Computed values

r²SCAN molecular dynamics predicts that one impact of a neutral 15 eV He atom on bare W(100) (incident along the normal, on a line that passes 1.41 Å from W at the top and 1.74 Å from W at the top, slab at 0 K, depths below the host's highest atom, negative above it) (remark: one trajectory, not a mean) has a projectile's kinetic energy 17.5 fs into the simulation of 0.17 eV, a projectile's kinetic energy 18.6 fs into the simulation of 2.06 eV, a projectile's kinetic energy 25.7 fs into the simulation of 8.66 eV, a projectile's kinetic energy 31.4 fs into the simulation of 12.52 eV, a projectile's kinetic energy 34 fs into the simulation of 12.88 eV and a projectile's kinetic energy 39.2 fs into the simulation of 13.03 eV.